a Pca2_1 ZrO₂ (011) slab in vacuum (7 cation layers) (bulk polarization along c, pristine surfaces) was studied in HSE06 on r2SCAN+rVV10 geometries (remark: not checked against measurements; it may have no barrier to the lower form; only metastable), where its vacuum-level shift on going from the negatively to the positively polarised face equals -1.78 eV.
a Pca2_1 Hf₀.₅Zr₀.₅O₂ (111) slab in vacuum (5 cation layers) (c as the polar axis, Hf layers alternating with Zr layers, 45 Å² surface cell with 1 H₂O added to each side and 1 H⁺ removed from the positive side and placed on the negative side) was studied in r2SCAN+rVV10 (remark: not checked against measurements; sensitive to the arrangement of H), where its vacuum-level shift on going from the negatively to the positively polarised face equals 0.68 eV and its IE shift vs. bare film (from bulk E_v, avg. of both faces) equals -0.68 eV.